Formula & Symmetry & Method & Formation energy [eV/atom] \\
\hline
V3N2 & R-3c & r2SCAN+rVV10 & -1.21 \\